First-principles data

HSE06-D3(BJ)//r²SCAN+rVV10 run on amorphous SiO₂ surface with an OH density of 4.1 nm⁻², etch step (*O)2SiF(OH) + HCl(g) → (*O)SiClF(OH) + *OH (HCl breaking the Si-O back bond), initial bond lengths at one Si site: Si–F 1.59 Å, Si–O 1.59, 1.61, 1.63 Å, cell area 1.45 nm² (remark: r2SCAN+rVV10 missed its lab check on barriers; one patch of a glass that a learned potential made; one site of one small amorphous model; the reference surface relaxed to a lower form; the surface is metastable, as it has a lower form) finished: activation energy E_a, referenced to the adsorbed state = 1.37 eV, transition state energy with respect to the separated reactants = 0.87 eV, reverse barrier = 0.52 eV
RPBE//r²SCAN+rVV10 run on clean Si(001)-(2×1) surface, reaction SiH3Cl(g) → SiH2Cl* + H* (dissociative adsorption) at facing atoms of two dimer rows (bare Si and bare Si), in-plane supercell area of 2.36 nm² (remark: r2SCAN+rVV10 missed its lab check on barriers) finished: forward barrier from the adsorbed state = 0.13 eV, TS energy relative to isolated reactants = 0.31 eV, reverse barrier = 1.40 eV, overall kinetic barrier (largest E_later − E_earlier over all pairs of states) = 0.31 eV
rev-vdW-DF2//r²SCAN+rVV10 run on β-Si₃N₄(0001) bearing 6.0 NH₂ groups and 6.0 NH groups per nm², reaction N-H* + SiH2I2 → N-SiH2I* + HI (first ligand exchange), A = 1.50 nm² per surface cell (remark: r2SCAN+rVV10 missed its lab check on barriers) finished: E_a (relative to the adsorbed state) = 0.18 eV, E_TS relative to separated reactants = -0.36 eV, backward barrier from the adsorbed products = 0.48 eV, max(E_j − E_i) over all states i and later states j of the reaction path, including the desorbed state = 0.69 eV
ωB97M-V//r²SCAN+rVV10 run on H-covered Ge(001)-2×1, with its top layer of Si, reaction H* + H* → H2(g) (recombinative desorption) with one atom from each of two neighbouring top atoms that aren't dimerised (SiH-H and SiH-H), 2.56 nm² cell (remark: r2SCAN+rVV10 missed its lab check on barriers; a lower path may exist) finished: E_act = 3.14 eV, backward barrier from the adsorbed products = 2.75 eV